Crystal & Space group & Method & Bulk modulus K [GPa] \\
\hline
HfZr3Cl8 & R3m & rVV10 & 41 \\
BeSiP$_2$ & Pna2$_1$ & PBEsol & 98 \\